crystal, space group, system, method, remark, result
Ir, Fm-3m, "freestanding (110) thin film (t = 1.36 nm), 10-layer slab at 300 K, current in the [1-10] direction", PBEsol on rescaled r2SCAN geometries, not checked against measurements, conductance per unit width in the ballistic limit 27.1 G₀/nm; ballistic Landauer conductance per cross-sectional area G/A 1.55 ×10¹⁵ S/m²; Sharvin conductance per unit area relative to the bulk value 0.758; electrical conductivity normalized to the bulk value for the same constant relaxation time 0.526
Cu, Fm-3m, "freestanding (111) thin film (t = 1.24 nm), slab of 6 atomic layers, ordered F adlayer (9 atoms/nm²) on the top surface, 300 K, transport along [1-21]", PBEsol on rescaled r2SCAN geometries, not checked against measurements, conductance per unit width in the ballistic limit 15.6 G₀/nm; ballistic Landauer conductance per cross-sectional area G/A 0.977 ×10¹⁵ S/m²; Sharvin conductance per unit area relative to the bulk value 0.859; electrical conductivity normalized to the bulk value for the same constant relaxation time 0.705; ballistic conductance ratio G/G_clean (same crystallographic direction) 0.859
Rh, Fm-3m, "freestanding (100) thin film (t = 2.28 nm), 12-layer slab at 300 K, current in the [011] direction", RPBE on rescaled r2SCAN geometries, not checked against measurements, ballistic conductance per width G/W at -0.2 eV relative to the Fermi level 50.8 G₀/nm; ballistic conductance per width G/W at -0.1 eV relative to the Fermi level 51.7 G₀/nm; ballistic conductance per width G/W at +0.1 eV relative to the Fermi level 52.3 G₀/nm; ballistic conductance per width G/W at +0.2 eV relative to the Fermi level 53.1 G₀/nm
MoSi2, I4/mmm, "freestanding (001) thin film (t = 1.95 nm), slab of 15 atomic planes cleaved to leave Si 1.29 Å above the underlying Mo plane on each face, conduction along [010] at 300 K", PBEsol + non-self-consistent spin-orbit coupling on rescaled r2SCAN geometries, not checked against measurements, ballistic conductance per width G/W at -0.2 eV relative to the Fermi level 6.27 G₀/nm; ballistic conductance per width G/W at -0.1 eV relative to the Fermi level 4.75 G₀/nm; ballistic conductance per width G/W at +0.1 eV relative to the Fermi level 5.90 G₀/nm; ballistic conductance per width G/W at +0.2 eV relative to the Fermi level 7.29 G₀/nm
Ru, P63/mmc, "free-standing 0.7 nm thick (10-10) film, 6 atomic layers, both faces Ru-terminated and cut 0.78 Å above the next layer, with 8.7 N atoms/nm² adsorbed in an ordered layer on the top face, 300 K, current along [0001]", PBEsol on rescaled r2SCAN geometries, not checked against measurements; functionals differ widely on its moments, ballistic conductance per width G/W at -0.2 eV relative to the Fermi level 4.77 G₀/nm; ballistic conductance per width G/W at -0.1 eV relative to the Fermi level 6.23 G₀/nm; ballistic conductance per width G/W at +0.1 eV relative to the Fermi level 7.50 G₀/nm; ballistic conductance per width G/W at +0.2 eV relative to the Fermi level 7.58 G₀/nm
NiSi, Pnma, "freestanding (100) thin film (t = 0.77 nm), conduction along [010] at 300 K, slab of 12 atomic layers cleaved to leave Si 0.87 Å above the underlying Ni plane on each face, ordered array of 5.4 O adatoms per nm² on the upper face", RPBE on rescaled r2SCAN geometries, not checked against measurements, conductance per unit width in the ballistic limit 6.34 G₀/nm; ballistic Landauer conductance per cross-sectional area G/A 0.630 ×10¹⁵ S/m²; Sharvin conductance per unit area relative to the bulk value 1.12; electrical conductivity normalized to the bulk value for the same constant relaxation time 0.757; ballistic conductance ratio G/G_clean (same crystallographic direction) 1.01
Al3Sc, Pm-3m, "free-standing 1.89 nm thick (111) film, 8 atomic layers, with 3.5 H atoms/nm² adsorbed in an ordered layer on the top face, 300 K, current along [1-21]", RPBE on rescaled r2SCAN geometries, not checked against measurements, ballistic conductance per width G/W at -0.2 eV relative to the Fermi level 10.0 G₀/nm; ballistic conductance per width G/W at -0.1 eV relative to the Fermi level 8.90 G₀/nm; ballistic conductance per width G/W at +0.1 eV relative to the Fermi level 8.83 G₀/nm; ballistic conductance per width G/W at +0.2 eV relative to the Fermi level 8.90 G₀/nm
TiSi, Pnma, "freestanding (001) thin film (t = 0.5 nm), atomic layers: 8, termination: Si/Ti on both faces, cut 1.13 Å above the next Si/Ti layer, temperature: 300 K, transport direction: [010]", RPBE on rescaled r2SCAN geometries, not checked against measurements, conductance per unit width in the ballistic limit 4.72 G₀/nm; ballistic Landauer conductance per cross-sectional area G/A 0.726 ×10¹⁵ S/m²; Sharvin conductance per unit area relative to the bulk value 2.88; electrical conductivity normalized to the bulk value for the same constant relaxation time 2.75
CoSi2, Fm-3m, "free-standing 1.23 nm thick (111) film, 12 atomic layers, both faces Si-terminated and cut 0.77 Å above the next Co layer, with 8.2 N atoms/nm² adsorbed in an ordered layer on the top face, 300 K, current along [1-21]", RPBE on rescaled r2SCAN geometries, not checked against measurements, ballistic conductance per width G/W at -0.2 eV relative to the Fermi level 10.7 G₀/nm; ballistic conductance per width G/W at -0.1 eV relative to the Fermi level 11.1 G₀/nm; ballistic conductance per width G/W at +0.1 eV relative to the Fermi level 10.1 G₀/nm; ballistic conductance per width G/W at +0.2 eV relative to the Fermi level 8.98 G₀/nm
RuAl, Pm-3m, "freestanding (111) thin film (t = 1.12 nm), 13-atomic-layer slab, Al termination on both surfaces, 300 K, current ∥ [1-21]", PBEsol on rescaled r2SCAN geometries, not checked against measurements, ballistic conductance per width G/W at -0.2 eV relative to the Fermi level 12.3 G₀/nm; ballistic conductance per width G/W at -0.1 eV relative to the Fermi level 11.2 G₀/nm; ballistic conductance per width G/W at +0.1 eV relative to the Fermi level 9.00 G₀/nm; ballistic conductance per width G/W at +0.2 eV relative to the Fermi level 7.65 G₀/nm
NiAl, Pm-3m, "freestanding (110) thin film (t = 2.23 nm), 11-layer slab at 300 K, current in the [001] direction", PBEsol on rescaled r2SCAN geometries, not checked against measurements, ballistic conductance per width G/W at -0.2 eV relative to the Fermi level 26.8 G₀/nm; ballistic conductance per width G/W at -0.1 eV relative to the Fermi level 26.9 G₀/nm; ballistic conductance per width G/W at +0.1 eV relative to the Fermi level 27.2 G₀/nm; ballistic conductance per width G/W at +0.2 eV relative to the Fermi level 26.1 G₀/nm
TaP, I41md, "freestanding (100) thin film (t = 0.5 nm), 3-layer slab at 300 K, current in the [010] direction", PBEsol on rescaled r2SCAN geometries, not checked against measurements, conductance per unit width in the ballistic limit 3.68 G₀/nm; ballistic Landauer conductance per cross-sectional area G/A 0.575 ×10¹⁵ S/m²; Sharvin conductance per unit area relative to the bulk value 11.3; electrical conductivity normalized to the bulk value for the same constant relaxation time 5.49; G↑/(G↑ + G↓) in the ballistic limit (↑ = majority spin) 61 %
Mo, Im-3m, "freestanding (100) thin film (t = 0.16 nm), 1 monolayer, 300 K, transport along [001]", DFT (r2SCAN), "not checked against measurements; the relaxation wasn't fully converged; magnetic here, unlike the bulk, perhaps spuriously", ballistic conductance per width G/W at -0.2 eV relative to the Fermi level 3.86 G₀/nm; ballistic conductance per width G/W at -0.1 eV relative to the Fermi level 3.91 G₀/nm; ballistic conductance per width G/W at +0.1 eV relative to the Fermi level 3.60 G₀/nm; ballistic conductance per width G/W at +0.2 eV relative to the Fermi level 3.46 G₀/nm
WSi2, I4/mmm, "freestanding (110) thin film (t = 0.45 nm), 2-layer slab at 300 K, current in the [1-10] direction", PBEsol + non-self-consistent spin-orbit coupling on rescaled r2SCAN geometries, not checked against measurements, conductance per unit width in the ballistic limit 3.38 G₀/nm; ballistic Landauer conductance per cross-sectional area G/A 0.577 ×10¹⁵ S/m²; Sharvin conductance per unit area relative to the bulk value 4.37; electrical conductivity normalized to the bulk value for the same constant relaxation time 1.83
CuAl2, I4/mcm, "freestanding (110) thin film (t = 1.84 nm), atomic layers: 17, termination: Al on both faces, as-cut spacing to next Al layer: 1.35 Å, adsorbate: ordered H on top face, coverage: 4.9 atoms/nm², temperature: 300 K, transport direction: [1-1-1]", DFT (r2SCAN), not checked against measurements, conductance per unit width in the ballistic limit 14.7 G₀/nm; ballistic Landauer conductance per cross-sectional area G/A 0.619 ×10¹⁵ S/m²; Sharvin conductance per unit area relative to the bulk value 0.648; electrical conductivity normalized to the bulk value for the same constant relaxation time 0.463; ballistic conductance ratio G/G_clean (same crystallographic direction) 0.821
RhAl, Pm-3m, "freestanding (110) thin film (t = 0.84 nm), 4-layer slab at 300 K, current in the [001] direction", RPBE on rescaled r2SCAN geometries, not checked against measurements, ballistic conductance per width G/W at -0.2 eV relative to the Fermi level 7.36 G₀/nm; ballistic conductance per width G/W at -0.1 eV relative to the Fermi level 7.42 G₀/nm; ballistic conductance per width G/W at +0.1 eV relative to the Fermi level 7.57 G₀/nm; ballistic conductance per width G/W at +0.2 eV relative to the Fermi level 7.70 G₀/nm
Ta, Im-3m, "free-standing 1.17 nm thick (110) film, 5 atomic layers, with 6.5 Cl atoms/nm² adsorbed in an ordered layer on the top face, 300 K, current along [1-1-1]", PBEsol on rescaled r2SCAN geometries, not checked against measurements, ballistic conductance per width G/W at -0.2 eV relative to the Fermi level 17.6 G₀/nm; ballistic conductance per width G/W at -0.1 eV relative to the Fermi level 17.2 G₀/nm; ballistic conductance per width G/W at +0.1 eV relative to the Fermi level 16.0 G₀/nm; ballistic conductance per width G/W at +0.2 eV relative to the Fermi level 15.4 G₀/nm
Co, P63/mmc, "freestanding (11-20) thin film (t = 0.74 nm), 6-layer slab at 300 K, current in the [0001] direction", r2SCAN on rescaled PBEsol geometries, not checked against measurements, conductance per unit width in the ballistic limit 10.4 G₀/nm; ballistic Landauer conductance per cross-sectional area G/A 1.08 ×10¹⁵ S/m²; Sharvin conductance per unit area relative to the bulk value 0.792; electrical conductivity normalized to the bulk value for the same constant relaxation time 0.909; G↑/(G↑ + G↓) in the ballistic limit (↑ = majority spin) 50 %
IrAl, Pm-3m, "free-standing 1.06 nm thick (110) film, 5 atomic layers, with 7.9 O atoms/nm² adsorbed in an ordered layer on the top face, 300 K, current along [1-10]", PBEsol on rescaled r2SCAN geometries, not checked against measurements, conductance per unit width in the ballistic limit 4.00 G₀/nm; ballistic Landauer conductance per cross-sectional area G/A 0.293 ×10¹⁵ S/m²; Sharvin conductance per unit area relative to the bulk value 0.913; electrical conductivity normalized to the bulk value for the same constant relaxation time 0.606; ballistic conductance ratio G/G_clean (same crystallographic direction) 0.535
NiSi2, Fm-3m, "freestanding (111) thin film (t = 1.24 nm), conduction along [1-21] at 300 K, slab of 12 atomic layers cleaved to leave Si 0.78 Å above the underlying Ni plane on each face, ordered array of 8 Cl adatoms per nm² on the upper face", DFT (r2SCAN), not checked against measurements, ballistic conductance per width G/W at -0.2 eV relative to the Fermi level 7.84 G₀/nm; ballistic conductance per width G/W at -0.1 eV relative to the Fermi level 7.58 G₀/nm; ballistic conductance per width G/W at +0.1 eV relative to the Fermi level 7.47 G₀/nm; ballistic conductance per width G/W at +0.2 eV relative to the Fermi level 8.45 G₀/nm
CoSi, P213, "freestanding (100) thin film (t = 1.1 nm), 20 atomic layers, both surfaces Co/Si-terminated and cut 1.32 Å above the next Co/Si plane, T = 300 K, transport along the lower-conductivity in-plane <100> direction", RPBE on rescaled r2SCAN geometries, not checked against measurements; functionals differ widely on its moments, conductance per unit width in the ballistic limit 3.65 G₀/nm; ballistic Landauer conductance per cross-sectional area G/A 0.254 ×10¹⁵ S/m²; Sharvin conductance per unit area relative to the bulk value 3.37; electrical conductivity normalized to the bulk value for the same constant relaxation time 2.34; G↑/(G↑ + G↓) in the ballistic limit (↑ = majority spin) 52 %
CoAl, Pm-3m, "freestanding (110) thin film (t = 1.2 nm), 6-layer slab at 300 K, current in the [1-10] direction", RPBE on rescaled PBEsol geometries, not checked against measurements, ballistic conductance per width G/W at -0.2 eV relative to the Fermi level 8.03 G₀/nm; ballistic conductance per width G/W at -0.1 eV relative to the Fermi level 7.67 G₀/nm; ballistic conductance per width G/W at +0.1 eV relative to the Fermi level 6.74 G₀/nm; ballistic conductance per width G/W at +0.2 eV relative to the Fermi level 8.53 G₀/nm
Ag, Fm-3m, "freestanding (110) thin film (t = 1.16 nm), 8-layer slab at 300 K, current in the [1-10] direction", PBEsol + non-self-consistent spin-orbit coupling on rescaled r2SCAN geometries, not checked against measurements, ballistic conductance per width G/W at -0.2 eV relative to the Fermi level 13.6 G₀/nm; ballistic conductance per width G/W at -0.1 eV relative to the Fermi level 14.2 G₀/nm; ballistic conductance per width G/W at +0.1 eV relative to the Fermi level 14.3 G₀/nm; ballistic conductance per width G/W at +0.2 eV relative to the Fermi level 14.0 G₀/nm
MoP, P-6m2, "freestanding (0001) thin film (t = 1.11 nm), 7-atomic-layer slab, Mo termination on both surfaces, 300 K, current ∥ [1-100]", PBEsol + non-self-consistent spin-orbit coupling on rescaled r2SCAN geometries, not checked against measurements, conductance per unit width in the ballistic limit 9.78 G₀/nm; ballistic Landauer conductance per cross-sectional area G/A 0.686 ×10¹⁵ S/m²; Sharvin conductance per unit area relative to the bulk value 1.11; electrical conductivity normalized to the bulk value for the same constant relaxation time 0.536
TiSi2, Fddd, "free-standing 0.64 nm thick (001) film, with a the shortest axis and c the longest, 3 atomic layers, with 5.1 O atoms/nm² adsorbed in an ordered layer on the top face, 300 K, current along [1-10]", DFT (r2SCAN), not checked against measurements, ballistic conductance per width G/W at -0.2 eV relative to the Fermi level 1.93 G₀/nm; ballistic conductance per width G/W at -0.1 eV relative to the Fermi level 1.95 G₀/nm; ballistic conductance per width G/W at +0.1 eV relative to the Fermi level 2.97 G₀/nm; ballistic conductance per width G/W at +0.2 eV relative to the Fermi level 3.59 G₀/nm
Al3Ti, I4/mmm, "freestanding (112) thin film (t = 0.23 nm), D022 structure, 1 atomic layer, 300 K, current along [11-1]", RPBE on rescaled r2SCAN geometries, not checked against measurements, ballistic conductance per width G/W at -0.2 eV relative to the Fermi level 3.45 G₀/nm; ballistic conductance per width G/W at -0.1 eV relative to the Fermi level 3.10 G₀/nm; ballistic conductance per width G/W at +0.1 eV relative to the Fermi level 2.60 G₀/nm; ballistic conductance per width G/W at +0.2 eV relative to the Fermi level 2.71 G₀/nm
TiN, Fm-3m, "freestanding (100) thin film (t = 0.64 nm), 3-layer slab at 300 K, current in the [001] direction", PBEsol on rescaled r2SCAN geometries, not checked against measurements, conductance per unit width in the ballistic limit 8.83 G₀/nm; ballistic Landauer conductance per cross-sectional area G/A 1.08 ×10¹⁵ S/m²; Sharvin conductance per unit area relative to the bulk value 0.957; electrical conductivity normalized to the bulk value for the same constant relaxation time 0.913
PtSi, Pnma, "freestanding (100) thin film (t = 0.56 nm), slab of 8 atomic planes cleaved to leave Si 0.96 Å above the underlying Pt plane on each face, conduction along [010] at 300 K", DFT (r2SCAN), not checked against measurements, conductance per unit width in the ballistic limit 5.64 G₀/nm; ballistic Landauer conductance per cross-sectional area G/A 0.779 ×10¹⁵ S/m²; Sharvin conductance per unit area relative to the bulk value 1.81; electrical conductivity normalized to the bulk value for the same constant relaxation time 1.38
W, Im-3m, "freestanding (111) thin film (t = 0.73 nm), 8-layer slab at 300 K, current in the [1-21] direction", DFT (r2SCAN), "not checked against measurements; magnetic here, unlike the bulk, perhaps spuriously; functionals differ widely on its moments", ballistic conductance per width G/W at -0.2 eV relative to the Fermi level 5.01 G₀/nm; ballistic conductance per width G/W at -0.1 eV relative to the Fermi level 5.44 G₀/nm; ballistic conductance per width G/W at +0.1 eV relative to the Fermi level 5.73 G₀/nm; ballistic conductance per width G/W at +0.2 eV relative to the Fermi level 6.42 G₀/nm